{"formula": "CuS3ScSn", "sg": "Cmc21", "case": "(110) face, 7.2 Å film", "xc": "DFT (r2SCAN)", "electron affinity [eV]": 3.75}